Simulation summary

Crystal  Space group  Functional  Formation energy [eV atom⁻¹]
BaCr6S8  No. 148  r2SCAN  -1.2
Th7Ni3  No. 186  r2SCAN  -0.3
LaYZn2Ga2  P3m1  r2SCAN  -0.7
HfNb2Ga  No. 63  r2SCAN  -0.3
MgAs2S4  No. 12  r2SCAN+rVV10  -0.6
Li2AmF6  P-31m  r2SCAN  -3.4
NiGeTe  No. 31  r2SCAN  -0.1
FeI2F2  No. 65  r2SCAN+U+rVV10  -1.2